Computed values

compound	symmetry	system	functional	remark	surface energy [J/m²]
zincblende GaN	-	(110) surface plane, t_film = 6.4 Å	r²SCAN+SOC	doubtful: it includes the strain energy of another functional's geometry	2.00
GaInO3	R-3	(0001) surface plane, t_film = 9.4 Å	PBE+D3(BJ)	doubtful: it includes the strain energy of another functional's geometry	1.41